Calculated properties

Si(001)-2×1, clean, simulated with four surface dimers per cell, neutral Pb atom on Si's site, 1.18 nm² cell
functional: r2SCAN+rVV10
⟨d(Pb–host)⟩ for the bonds of Pb in the top atomic layer: 2.77 Å
mean distance from Pb in the second atomic layer to its bonded host neighbours: 2.71 Å
mean Pb–host bond length in the third atomic layer (between the dimer rows): 2.62 Å
average Pb bond length to host neighbours, layer 3 (under a dimer row): 2.81 Å
d̄(Pb–host), fourth layer, inter-row site: 2.60 Å
mean Pb–host bond length in the fourth atomic layer (under a dimer row): 2.58 Å

clean 2×1 Si(001) with all top-layer sites occupied by arsenic, reaction Pb (adatom) + As (top layer) → Pb (top layer) + As (adatom) (incorporation of an adatom), 2.36 nm² cell
functional: r2SCAN+rVV10
average distance from the Pb adatom to its bonded host neighbors: 2.79 Å
average bond length between Pb in the topmost layer and the host atoms: 2.86 Å